Computed values

With r2SCAN+rVV10, we obtain for a surface N atom (bonded to 5 Ti, and to B of the adsorbate; 0.2 Å above the adsorbate-free surface's top heavy atom) beside intact adsorbed BCl3 on bare TiN(100) (coverage 0.86 per nm²) a smallest bonded N–Ti distance of 2.24 Å, a longest N-Ti bond distance of 2.39 Å and a d(N–B_ads) of 1.47 Å.